Task: estimate the MACE-MPA-0 (machine-learned potential) result for PdTa8 (space group I4/mmm).
Answer: C44 60.69 GPa, Poisson's ratio νH in the Hill approximation 0.389, aggregate compressional wave velocity VP 4.223 km s⁻¹, aggregate shear-wave velocity VS 1.801 km s⁻¹ and elastic Debye temperature θD 231.2 K

Q: What does hybrid DFT (HSE06) give for the Ni2PtRu (100) surface (space group I-4m2) (3.6 Å thin film) (remark: doubtful: it includes the strain energy of another functional's geometry)?
A: The E_surf is 1.49 J m-2.

Task: estimate the mBEEF result for the (001) surface of Ag8In (space group I4/mmm) (8.3 Å film).
Answer: mean density of states in a window of roughly ±0.2 eV centred on EF 0.344 states/eV per atom

Task: estimate the DFT (PBEsol) result for BaAlGaO4 (space group P63).
Answer: volume 15.2 A^3/atom

Task: estimate the DFT (LDA) result for the (010) surface of Cd5S3SeTe (space group Imm2) (4.3 Å film) (remark: doubtful: it includes the strain energy of another functional's geometry).
Answer: E_surf 0.38 J m-2

Q: What does DFT (PBEsol) give for the point defect S_Pd^0 in Pd3LaS4 (space group Pm-3n) (32 atoms per supercell, pure elements as reference)?
A: The formation energy E_f is 1.45 eV.

Task: estimate the DFT (r2SCAN) result for the point defect V_Ga^0 (8-fold site) in Ga3RhCa (space group I4mm) (25-site supercell).
Answer: average outward breathing displacement of the defect's nearest neighbours -0.292 Å and maximum change in position of a host atom 0.866 Å

Task: estimate the DFT (PBEsol) result for a (100) slab of Co4CaAs2 (around 14 Å in thickness, indices relative to the ordered structure's axes, outermost As exchanged for Bi).
Answer: electron work function 3.91 eV

Task: estimate the hybrid DFT (HSE06) result for the point defect V_O^0 in Sc3O (space group P63/mcm) (24-site supercell).
Answer: mean density of states in a window of roughly ±0.4 eV centred on EF 0.815 states/eV per atom

Task: estimate the HSE12s result for the AlTi2 (10-10) surface (space group P63/mmc) (7.8 Å thin film).
Answer: calculated band gap 0.00 eV

Q: What does hybrid DFT (HSE06) give for La2Os4GaCu3C2 (space group I4mm)?
A: The volume is 15.5 A^3/atom.

Q: What does BEEF-vdW give for a neutral N vacancy in Ti3InN (space group Cmmm) (30-atom cell)?
A: The mean density of states in a window of roughly ±0.4 eV centred on EF is 0.799 states/eV per atom.

Q: What does TASK give for RhYMg (space group P-62m)?
A: The mean density of states in a window of roughly ±0.2 eV centred on EF is 0.475 states/eV per atom.

Q: What does HISS give for the (001) surface of CaPd4P2 (space group P42/mnm) (9.2 Å film)?
A: The calculated band gap is 0.00 eV.

Q: What does TASK give for Bi2FeZr3Hf3 (space group P-62m)?
A: The mean density of states in a window of roughly ±0.4 eV centred on EF is 0.758 states/eV per atom.

Task: estimate the r2SCAN+rVV10 result for the Au2CoLa5 (010) surface (space group Pbam) (6.2 Å thin film).
Answer: mean density of states in a window of roughly ±0.2 eV centred on EF 1.083 states/eV per atom